| crystal | system | method | remark | N–N separation in the transition state of the bond undergoing scission [Å] | imaginary frequency of the transition state (magnitude, rigid slab) [1/cm] | q_ads(TS), net Bader charge [e] | zero-point energy correction to the forward activation energy [eV] |
|---|---|---|---|---|---|---|---|
| the reaction N2* → 2 N* on Si-terminated tetragonal WSi2(112) precovered with 14.5 Si per nm² | 1.24 nm² cell | rev-vdW-DF2 | the barrier may be far too high, as the path may not begin at the reactant's lowest pose; the search may have missed a lower arrangement of the layer | 1.92 | 352 | -3.15 | 0.00 |
| reaction N2H4* → 2 NH2* on Ir(211) precovered with 1.6 hfac per nm² | 1.82 nm² cell, hfac: hexafluoroacetylacetonate | rev-vdW-DF2 | - | 1.87 | 369 | 0.11 | -0.12 |